DFT results

| Formula | Symmetry | Case | Functional | Result |
|---|---|---|---|---|
| PdPtIn2 | No. 63 | - | DFT (r2SCAN) | modulus of rigidity 34 GPa; modulus of elasticity 93 GPa |
| Zn7Ge(SH)12Cl4 | No. 5 | (1 1 -1) surface | DFT (r2SCAN) | γ_surf 0.27 J m⁻² |